hydroxylated ($\bar{1}$11) surface of monoclinic HfO$_{2}$ with 2.3 terminal and 2.3 bridging OH groups per nm², surface O atom (bonded to Hf, and to Sn of the adsorbate; level with the adsorbate-free surface's top heavy atom) beside the adsorbed product of the step O-H* + O-Sn(NMe2)3* → (O)2Sn(NMe2)2* + HNMe2 (earlier: Sn(NMe2)4 binds at O-H and loses NMe2 as HNMe2), coverage 0.76 per nm² by HSE06 ΔSCF on r2SCAN+rVV10 geometries (remark: its lab check passed, but had no case like this; the product may have lower forms) => O 1s BE (vs. E$_{vac}$ of the adsorbate-free surface, one-point calibration to experiment) 534.78 eV, O 1s chemical shift referenced to the substrate's own O 1s line -0.41 eV
α-cristobalite SiO$_{2}$(101) surface with 4.9 single silanol groups per nm², O atom (in HORu; bonded to H and Ru; accepting an H bond from O) of the adsorbed product of the step O-Ru(C5H5)* + H2O + H2O → O-Ru(OH)* + CpH + H2O (earlier: RuCp2 binds at O-H and loses Cp as CpH), coverage 0.61 per nm² by r2SCAN ΔSCF on r2SCAN+rVV10 geometries (remark: its lab check passed, but had no case like this; the product may have lower forms) => O 1s BE (vs. E$_{vac}$ of the adsorbate-free surface, one-point calibration to experiment) 536.98 eV, O 1s chemical shift referenced to the substrate's own O 1s line -0.99 eV, O 1s CLS in the initial-state approximation, relative to the substrate peak -0.61 eV, screening component of the substrate-referenced oxygen 1s binding-energy shift -0.38 eV
pristine (0001) facet of α-phase Al$_{2}$O$_{3}$, surface O atom (bonded to 5 Al; 2.2 Å below the adsorbate-free surface's top heavy atom; one of 2 alike) beside intact adsorbed SnCl4, coverage 0.73 per nm² by r2SCAN ΔSCF on r2SCAN+rVV10 geometries (remark: its lab check passed, but had no case like this; partly dissociated, with a bond stretched by over 18%; at best metastable, as a reacted form is lower) => O 1s BE (vs. E$_{vac}$ of the adsorbate-free surface, one-point calibration to experiment) 535.73 eV, O 1s chemical shift referenced to the substrate's own O 1s line 0.39 eV, O 1s CLS in the initial-state approximation, relative to the substrate peak 0.45 eV, screening component of the substrate-referenced oxygen 1s binding-energy shift -0.06 eV
fluorinated ZnO(10$\bar{1}$0) (wurtzite) with F at 11.9 per nm², O atom (bonded to H and C, and to Zn of the surface; donating an H bond to O) of intact adsorbed MeOH, coverage 0.75 per nm² by r2SCAN ΔSCF on r2SCAN+rVV10 geometries (remark: its lab check passed, but had no case like this; the surface is metastable, as it has a lower form) => O 1s BE (vs. E$_{vac}$ of the adsorbate-free surface, one-point calibration to experiment) 539.01 eV, O 1s chemical shift referenced to the substrate's own O 1s line 1.84 eV, O 1s CLS in the initial-state approximation, relative to the substrate peak 0.15 eV, screening component of the substrate-referenced oxygen 1s binding-energy shift 1.69 eV